Computed values

| crystal | method | remark | reaction barrier referenced to the separately adsorbed reactants [eV] |
|---|---|---|---|
| the reaction SiH4* + Br* → SiH3* + HBr* on Si-terminated C49-TiSi2(021) (axes a < c < b) | optB88-vdW//rev-vdW-DF2 | the same calculation in rev-vdW-DF2 missed its lab check; DFT didn't follow the whole path | 0.96 |
| reaction CCHCCHO* + O* → CCHCCO* + OH* on the Ru(10-11) surface | RPBE//rev-vdW-DF2 | - | 1.96 |
| the reaction Al(N(CH3)2)* + H* → Al* + HN(CH3)2* on Al-terminated Al3Ti(110) | RPBE//rev-vdW-DF2 | the saddle is only one stage's, and another may be higher; a lower minimum lies just before the saddle; DFT didn't follow the whole path | 0.97 |
| the reaction Al(CH3)* + H* → Al* + CH4* on W(110) | rev-vdW-DF2 | this method missed its lab check | 1.96 |
| reaction Mo(N(CH3)2)4* + O* → Mo(CH3NCH2)(N(CH3)2)3* + OH* on Mo(321) | RPBE//rev-vdW-DF2 | - | 0.64 |
| reaction RhCl(PF3)2* + Zn* → Rh(PF3)2* + ZnCl* on the Rh(111) surface | RPBE//rev-vdW-DF2 | the saddle is only one stage's, and another may be higher; DFT didn't follow the whole path; the top lies below the separated reactants or products | -0.06 |
| reaction CHCHCCHCHO* + O* → CHCHCCHCO* + OH* on the Cu(111) surface | optB88-vdW//rev-vdW-DF2 | the same calculation in rev-vdW-DF2 missed its lab check | 1.19 |
| surface reaction RhCl(CO)2(ads) + Al(ads) → Rh(CO)2(ads) + AlCl(ads) on Al/Rh-terminated RhAl(110) | optB88-vdW//rev-vdW-DF2 | the same calculation in rev-vdW-DF2 missed its lab check; close to its periodic image, so may depend on the cell's size | 0.26 |
| the reaction N(CH3)2* + NH3* → HN(CH3)2* + NH2* on Mo/N-terminated β-Mo2N(001) | RPBE//rev-vdW-DF2 | the program warned about an electronic state | 0.07 |
| the reaction H2* + F* → HF* + H* on Si-terminated PtSi(011) (axes b < a < c) | optB88-vdW//rev-vdW-DF2 | the same calculation in rev-vdW-DF2 missed its lab check | 1.75 |
| Al(C2H5)2 + TaBr5 → Al(C2H5)2Br + TaBr4 reaction with all species adsorbed on Al-terminated Al3Ta(110) | optB88-vdW//rev-vdW-DF2 | the same calculation in rev-vdW-DF2 missed its lab check; a lower minimum lies just before the saddle; the top lies below the separated reactants or products | -0.07 |
| surface reaction Ti(NH)Cl4(ads) + H(ads) → Ti(NH)Cl3(ads) + HCl(ads) on N/Ti-terminated TiN(100) | optB88-vdW//rev-vdW-DF2 | the same calculation in rev-vdW-DF2 missed its lab check; only an estimate, as no saddle converged; a reactant or product has no intact minimum | 1.54 |